Simulation summary

Q: What does HSE06 band edges on the r2SCAN+rVV10 line-up give for the short-circuited TiN(111)/wz-Al0.67Sc0.33N(0001)/TiN(111) heterostructure with each electrode terminated by its Ti plane (8 ML (cation planes), minority cation in zigzag chains, rocksalt TiN strained in-plane to the film, sharp interfaces, single domain, interfacial metal layer of the top electrode replaced by Ru, P pointing toward the top interface) (remark: this method missed its lab check; the electrode is strained by up to 5.6%)?
A: The n-type Schottky barrier with polarisation pointing away from the interface is 0.99 eV, the φBn at the interface where P points from the film into the electrode is 2.10 eV, the Φp (P pointing away from the interface) is 3.27 eV and the Φp (P pointing toward the interface) is 2.15 eV.

Task: estimate the PBEsol with a finer k-mesh on r2SCAN+rVV10 geometries result for an MFM capacitor at V = 0 (film: Pca21 Hf0.5Zr0.5O2 (001), both electrodes: TiN (111) with Ti termination) (8 cation planes thick, ordered alloy, rock-salt TiN strained to fit the film, abrupt single-domain model, polarization counted from cubic fluorite, with La in place of all the outermost cations and 1/2 O removed for each outermost cation at its top interface, polarized toward the top interface) (remark: the same calculation in HSE06 missed its lab check; sensitive to spin).
Answer: n-type Schottky barrier with polarisation pointing away from the interface 0.74 eV, φBn at the interface where P points from the film into the electrode 0.85 eV, Φp (P pointing away from the interface) 3.30 eV and Φp (P pointing toward the interface) 3.18 eV